Cl-for-Al substitution at the Σ5 (310)[001] symmetric tilt grain boundary in IrAl of CsCl type, replacing the most tightly squeezed aluminum atom, one solute atom for every 0.85 nm² by r²SCAN (remark: not checked against measurements) -> segregation energy from a substitutional site in bulk IrAl (negative if bound) 0.43 eV